Computed values

Mo(110) with 0.9 Br per nm² on its terrace, etch step *Mo + *Br → MoBr(g) (the Mo is an adatom, and takes Br from the terrace), 1.12 nm² cell by r2SCAN+rVV10 => Mo-Br distance at the transition state (a bond that the reaction forms) 2.80 Å, Mo-Br distance at the transition state (a bond that the reaction breaks, shortest of 3) 2.75 Å, Mo-Br distance at the transition state (a bond that the reaction breaks, longest of 3) 5.22 Å, lower bound on the transition state's imaginary frequency 57 cm-1